Computed values

F/O/Ir(111) with θ_O = 0.25 ML (fcc, 2×2) and 23.6 F nm⁻², reaction F(g) → F(surface), simulation cell with a 1.02 nm² cross-section parallel to the surface
functional: r²SCAN+rVV10
remark: this method missed its lab check; a rebuilt layer, which a real surface needn't reach
mean reaction energy between zero coverage and this coverage: -2.98 eV